Computed values

formula, space group, case, theory, result
Sc2NS, P6_3/mmc, -, r2SCAN+D3(BJ), formation energy -2.24 eV per atom
Ti2NbZn3 (110) surface, P4/mmm, 4.0 Å film, PET-MAD-S 1.6 (machine-learned potential), γ_surf 1.96 J/m2